{"formula": "ZrGeSi2N4O2", "sg": "P1", "xc": "LDA", "remark": "doubtful: it includes the strain energy of another functional's geometry", "formation energy referenced to the Cc phases of GeSiN2O and ZrSiN2O [meV per atom]": 42.21}